the reaction SiHClBr2(g) + e⁻ → SiHClBr⁺(g) + Br⁻(g) + e⁻ was studied in B2GP-PLYP-D3(BJ)//ωB97X-D3(BJ) (remark: not checked against measurements), where its thermochemical threshold energy at 0 K equals 8.31 eV.
Within CCSD(T)//ωB97X-D3(BJ), the gas-phase dissociative electron attachment e⁻ + Hf(SH)2 → Hf(SH)⁻ (rearranged) + SH (remark: not checked against measurements) is found to have a thermochemical threshold energy at 0 K of 1.17 eV.
Within ωB97M-V//ωB97X-D3(BJ), the gas-phase dissociative electron attachment e⁻ + Ru(tBu-dad) → Ru⁻ + tBu-dad (tBu-dad: 1,4-di-tert-butyl-1,4-diazabutadiene) (remark: not checked against measurements; a ground state's spin is unsure; an atom's spin-orbit lowering may be too small) is found to have a thermochemical threshold energy at 0 K of 1.36 eV.
Within PBE0-D3(BJ)//ωB97X-D3(BJ), the gas-phase dissociative electron attachment e⁻ + WClBr4 → WBr4 + Cl⁻ (remark: not checked against measurements) is found to have a thermochemical threshold energy at 0 K of -0.82 eV.